Computed values

Q: What does r2SCAN give for Al in place of Si at the coincidence heterointerface of tetragonal WSi2(110) and Si-terminated zinc-blende (3C) SiC(111) (A = 0.71 nm² per solute, coincidence lattice of 4:9 surface meshes, azimuthal rotation 0.2°, SiC strained by -1.7% and -2.5%) (remark: not checked against measurements; an idealized interface, with no sites tried inside the SiC; includes a transfer of charge that parted faces wouldn't have)?
A: The segregation energy at the SiC fracture surface relative to substitutional solute in bulk WSi2 (negative if favourable) is 0.12 eV.